{"compound": "W2MoO9", "space_group": "#123", "system": "P = 2 GPa", "method": "r²SCAN", "lattice constant a [Å]": 3.793, "lattice constant c [Å]": 11.38, "density [g/cm³]": 6.162, "mean distance to the nearest neighbour [Å]": 1.895, "shortest distance from W to its first shell of neighbours [Å]": 1.897, "longest distance from W to its first shell of neighbours [Å]": 1.901}
{"compound": "ordered In0.5Al0.5P", "space_group": "#31", "method": "PBEsol", "hole mass (harmonic mean over directions) [m_e]": 0.302}